Compound & Case & Method & Remark & Result \\
\hline
aqueous-phase conversion of [SiF$_{3}$(OH)$_{2}$]⁻ to [SiF$_{3}$(OH)$_{3}$]²⁻ that consumes H$_{2}$O and liberates H⁺ & - & PBE0-D3(BJ)/SMD//B3LYP-D4 with no outer waters and a literature proton hydration energy & the same calculation in ωB97M-V/SMD missed its lab check; the method's mean absolute error on like measurements is 4.1 log units & −log K$_{a}$ at 25 °C 23.6 \\
reaction [Ge(C$_{2}$H$_{4}$NO$_{2}$)(OH)$_{3}$(H$_{2}$O)](aq) ⇌ [Ge(C$_{2}$H$_{4}$NO$_{2}$)(OH)$_{4}$]⁻(aq) + H⁺(aq) & ligand, in any protonation state: glycinate & DLPNO-CCSD(T)/CBS//B3LYP-D4 plus ωB97M-V/SMD solvation with no outer waters and a literature proton hydration energy & the same calculation in ωB97M-V/SMD missed its lab check; the method's mean absolute error on like measurements is 4.4 log units & −log K$_{a}$ at 25 °C 6.7 \\
reaction [FeF$_{3}$(H$_{2}$O)$_{3}$](aq) ⇌ [FeF$_{3}$(OH)(H$_{2}$O)$_{2}$]⁻(aq) + H⁺(aq) & - & ωB97M-V/SMD//B3LYP-D4 with 12 explicit outer waters & this method missed its lab check; the method's mean absolute error on like measurements is 1.6 log units & −log K$_{a}$ at 25 °C 5.1; ΔG° of reaction at 25 °C 29.0 kJ/mol \\
reaction [Ta(C$_{2}$O$_{4}$)(OH)$_{3}$(H$_{2}$O)](aq) ⇌ [Ta(C$_{2}$O$_{4}$)(OH)$_{4}$]⁻(aq) + H⁺(aq) & ligand, in any protonation state: oxalate & LC-ωPBE-D3(BJ)/SMD//B3LYP-D4 with no outer waters and a literature proton hydration energy & the same calculation in ωB97M-V/SMD missed its lab check; the method's mean absolute error on like measurements is 4.1 log units & −log K$_{a}$ at 25 °C 2.0 \\